Calculated properties

When orthorhombic TiSi<sub>2</sub> (titanium silicide) (Fddd) (C54-type structure, setting with b < a < c, sheared along [100] on the (001) plane, remaining stresses relaxed to zero) is calculated with r²SCAN, the energy increase ΔE relative to the unsheared crystal at 21% shear strain is 154.1 meV atom⁻¹, the energy increase ΔE relative to the unsheared crystal at 24.5% shear strain is 203.4 meV atom⁻¹, the energy increase ΔE relative to the unsheared crystal at 26.2% shear strain is 227.8 meV atom⁻¹ and the energy increase ΔE relative to the unsheared crystal at 28% shear strain is 250.5 meV atom⁻¹.
When Ru on Ga's site in zinc-blende GaAs (F-43m) (charge +1) is calculated with r²SCAN (remark: such values missed their lab check, which had only other elements; one k-point can split like atoms by about 0.3 eV), the initial-state Ga 2p core-level binding-energy shift relative to the perfect crystal, averaged over 11 atoms 4.0 Å from the defect center is 0.21 eV.
When gaseous FeBr(CO)2 (name: bromodicarbonyliron) is calculated with binary-encounter-Bethe (BEB) theory on Hartree-Fock orbitals with an ωB97M-V threshold (remark: not checked against measurements; Hartree-Fock's electronic state may differ from DFT's; a ground state's spin is unsure), the total ionisation cross section σ<sub>ion</sub> for 70 eV electrons is 11.6 Å², the total ionisation cross section σ<sub>ion</sub> for 100 eV electrons is 11.6 Å², the total ionisation cross section σ<sub>ion</sub> for 200 eV electrons is 9.72 Å², the total ionisation cross section σ<sub>ion</sub> for 500 eV electrons is 6.06 Å² and the total ionisation cross section σ<sub>ion</sub> for 1000 eV electrons is 3.78 Å².
We ran r²SCAN+rVV10 on the band of the twist of CH2 bonded to C and three Ru (mixed with the wag of CH2 bonded to C and three Ru; one mode per cell) at the reacting site before the step Et* + H* → C2H6 (earlier: C2H6 dissociates at a bond to H) on bare Ru(0001) surface (supercell cross-section 1.0 nm²) and found that its proportion of the band due to the named motion is 48 %.
We ran r²SCAN on Sn replacing Al in w-AlN (ground-state configuration in each charge state) (remark: not checked against measurements) and found that its lowest of the three principal elastic dipole components, charge -1, Fermi level pinned to the VBM (positive = lattice dilation) is 17.8 eV, its middle of the three eigenvalues of the elastic dipole P, charge state q = -1, Fermi level pinned at the VBM, P > 0 for expansion is 19.5 eV and its largest principal value of the elastic dipole tensor in charge state -1 with the Fermi level at the VBM (positive for lattice expansion) is 19.5 eV.
We ran PBEsol on HSE06 geometries on Sb replacing Ga in monoclinic InGaZnO<sub>4</sub> (indium gallium zinc oxide) (P2/m) (Ga and Zn ordered in rows, charge +1, spin 1/2, about Cs symmetry, nucleus: Ga with 4 O at 1.87 to 1.91 Å, 3.28 Å from the atom with the most spin) (remark: this charge is never the stable one) and found that its nuclear quadrupole coupling constant (NQCC) of gallium-69 is -11.0 MHz and its site spin magnetisation (Voronoi-cell integration) is 0.006 electrons.
We ran r²SCAN + spin-orbit coupling + Boltzmann transport with a constant mean free path on Lu2Zn17 (R-3m) (r2SCAN structure) (remark: not checked against measurements) and found that its three-axis average of the transverse orbital MR at a field-mean free path product of 100 T nm is 4.6 %, its three-axis average of the transverse orbital MR at a field-mean free path product of 1000 T nm is 95 %, its longitudinal orbital MR ratio [ρ(B) − ρ(0)]/ρ(0) at Bℓ = 100 T nm, three-axis mean is 2.5 % and its longitudinal orbital MR ratio [ρ(B) − ρ(0)]/ρ(0) at Bℓ = 1000 T nm, three-axis mean is 33 %.
When C bound to the Al vacancy in cubic intermetallic AuAl<sub>2</sub> (Fm-3m) is calculated with r²SCAN (remark: not checked against measurements), the log10 of the vacancy concentration per host atom required to trap 50% of the C at 100 °C is -19.1, the log10 of the vacancy concentration per host atom required to trap 50% of the C at 400 °C is -11.0 and the log10 of the vacancy concentration per host atom required to trap 50% of the C at 800 °C is -7.3.
When the transition state in the aqueous cleavage of the Si-N bond of Si(OH)2-NH in the ring Si(OH)2NH(SiH2NH)2 (a cluster model of silicon nitride) by water (3 further explicit waters, in pure water, direct path with no adduct; at this point: Si-O forms, Si-N breaks and 3 H transfers) is calculated with B3LYP-D4/C-PCM, the r(Si–N_leaving) is 2.472 angstrom, the magnitude of the imaginary frequency ν‡ is 195 cm^-1, the Si···O distance for the bond being formed is 1.884 angstrom and the angle between the forming bond and the leaving-group bond is 171 °.
We ran r²SCAN+rVV10//rev-vdW-DF2 on the reaction Rh(chd)* → Rh* + chd* on Rh(211) (chd: 1,3-cyclohexadiene) (remark: this method puts whole depositions too far uphill; the slab's lower magnetic state isn't used) and found that its ΔE<sub>rxn</sub> (species adsorbed separately) is -0.05 eV.
When an O atom (bonded to 1 Ga and 3 Zn at 1.85 to 2.16 Å) in amorphous oxide with a metal composition of In:Ga:Zn = 1:3:2 (no defects, quench #1) is calculated with LAK on r²SCAN geometries (remark: such values missed their lab check; a learned potential made the glass), the nuclear quadrupole coupling constant C_Q of ¹⁷O is -2.27 MHz.
When an isolated pair of neutral Fe and Ni atoms (lowest electronic state found, relative to the separate atoms) is calculated with scalar-relativistic LDA (remark: not checked against measurements), the interaction potential at an internuclear distance of 1.2 Å is 19.47 eV, the interaction potential at an internuclear distance of 1.3 Å is 10.09 eV, the interaction potential at an internuclear distance of 1.4 Å is 4.309 eV, the interaction potential at an internuclear distance of 1.5 Å is 0.619 eV, the interaction potential at an internuclear distance of 1.6 Å is -1.581 eV and the interaction potential at an internuclear distance of 1.8 Å is -3.509 eV.